formula; symmetry; system; functional; remark; result
a-In–Ga–Zn–O with cation ratio In:Ga:Zn = 1:2:1; -; "O atom (bonded to 3 Ga; to 3 Ga and 1 Zn without the defect; 3.93 Å from the defect) at an O vacancy with one H 2.4 Å away (charge -1; as H on metal; the missing O was bonded to 3 Ga; the metals nearest to the vacant site are Ga at 1.4 Å, Zn at 2.0 Å, Ga at 2.3 Å, Zn at 3.0 Å and Ga at 3.2 Å)"; DFT (r2SCAN); "such values missed their lab check; a learned potential made the glass; metals trap two of the electrons, and in HSE06 such forms are almost never as stable as charge +1"; "oxygen-17 quadrupolar coupling C_Q 3.95 MHz; asymmetry parameter η of the electric field gradient tensor 0.83"
single Sn adatom on the Pd(100) surface; -; -; r²SCAN+rVV10; "this method missed its lab check on metal adatoms; the slab's magnetism may be an artefact"; adsorption energy relative to the free atom (negative = bound) -5.596 eV
CH3CHCH2 adsorbed on the Al/Ru-terminated RuAl(110) surface; -; -; detailed balance with unit sticking on r²SCAN+rVV10//rev-vdW-DF2; "the same calculation in rev-vdW-DF2 missed its lab check on binding energies; the slab's lower magnetic state isn't used"; "log10 of the desorption rate constant in s⁻¹ at 200 °C 1.2; log10 of the desorption rate constant in s⁻¹ at 300 °C 4.0; log10 of the desorption rate constant in s⁻¹ at 400 °C 6.0"
(0001)-oriented wurtzite-phase ZnO, surface-hydroxylated to 5.6 bridging OH groups/nm²; -; "surface O atom (bonded to 2 H and Zn; donating an H bond to O; 0.7 Å above the adsorbate-free surface's top heavy atom) beside reacted SiH3(NiPr2) (split into C6H16NSi (on O) and H (on Zn)), adsorbed at a surface density of 0.92 × 10¹⁴ per cm²"; HSE06 ΔSCF on r²SCAN+rVV10 geometries; "its lab check passed, but had no case like this; the slab has an unscreened polarization field; the slab's own field lowers the top's lines by roughly 0.2 eV against the substrate's; other products may be lower"; "O 1s BE (vs. E_vac of the adsorbate-free surface, one-point calibration to experiment) 536.13 eV; O 1s BE shift from the substrate signal 3.01 eV"
titanium monosilicide; #62; substitutional ruthenium impurity at the titanium site (RuTi); RPBE on r²SCAN geometries; not checked against measurements; Ru impurity formation energy, referenced to bulk Ru and bulk Ti 1.41 eV
vanadium trialuminide; #139; oxygen–vacancy defect pair (O_i–v_Al), vacancy on the 4d Al site of the D0₂₂ structure; PBEsol + defect scattering theory; "not checked against measurements; only the initial slope, as a whole at.% may add far less; may not be converged with the cell's size; it's magnetic in only some functionals"; Δρ0,avg/c in the dilute limit 171 μΩ cm per at.%
Ru(0001), with a quarter layer of O in hcp hollows (2×2); -; Cl atom (bonded to Ga, and to Ru of the surface) of intact adsorbed GaCl3, coverage 0.99 per nm²; r²SCAN on r²SCAN+rVV10 geometries; at best metastable, as a reacted form is lower; "Bader charge on Cl in the ground state -0.53 e; Bader charge of Cl with the core hole (hole charge included) 0.01 e; increase in the adsorbate's Bader electron population with the core hole (an overestimate of the charge transfer) 0.41"
bilayer of GaSe-type Ga2SSe (S-Ga-Ga-Se from the bottom) on H-MoTe2 in AbA CaaC stacking; -; stacking listed bottom to top, anions in uppercase, layers strained to a common in-plane lattice constant; rev-vdW-DF2; not checked against measurements; "potential step (top vacuum minus bottom vacuum) 288.8 mV; rigid-layer shear mode frequency 12.9 cm-1; rigid-layer compressional mode frequency 24.8 cm-1"
bimolecular gas-phase exchange Sn(CH3)4 + BH3 → SnH(CH3)3 + BH2CH3; -; -; ωB97X-D3(BJ); -; "R_Sn–C (reacting bond in reactant 1) 2.14 Å; Mayer bond order in reactant 1 of the Sn–C bond involved in the reaction 1.02; Hirshfeld atomic charge on tin in reactant 1 0.52 e; internuclear distance of the reacting B–H bond in the second reactant 1.20 Å; Mayer bond order (MBO) of the reactive B–H bond in the second reactant 0.98; Hirshfeld partial charge on the B atom of the second reactant 0.18 e"
a-In–Ga–Zn–O with cation ratio In:Ga:Zn = 4:1:1; -; "Zn atom (bonded to 4 O; 3.97 Å from the defect) at interstitial H (charge -1; as H on metal; nearest metals Zn at 1.8 Å, In at 1.8 Å, Zn at 3.2 Å, Ga at 3.4 Å and Ga at 3.7 Å)"; LAK on r²SCAN geometries; "such values missed their lab check; a learned potential made the glass; usually not the lowest form at this charge; includes a lasting rearrangement of the glass"; nuclear quadrupole coupling constant C_Q of ⁶⁷Zn 17.2 MHz
reactant complex of the gas-phase ligand exchange SiH(CH3)2(N(CH3)2) + Al(CH3)3 → Si(CH3)3(N(CH3)2) + AlH(CH3)2; -; multiplicity = 1; ωB97X-D3(BJ); -; "Al-H bond distance (bond that forms during the reaction) 3.56 Å; Al–H Mayer BO (bond made in the reaction) 0.00"
Si-site Mg at the coincidence heterointerface of CoSi2(111) (Si termination) with Si3N4(0001) (β phase); -; solute on the most compressed Si site, one per 0.49 nm², 4:1 cell match, 0° rotation, Si3N4 strain -1.2% and -1.2%; DFT (r2SCAN); "not checked against measurements; an idealized interface, with no sites tried inside the Si3N4; depends on the coverage, as the cell is narrow"; segregation energy relative to a substitutional site in bulk CoSi2 (negative = favorable segregation) -0.03 eV